DFT results

[revTPSS] hexagonal BaAu₅ (No. 191): magnetic moment per atom = 0.0 μB per atom
[r2SCAN] monoclinic Lu₂Mn₂Si₂C (No. 12): magnetic moment per atom = 0.0 μB per atom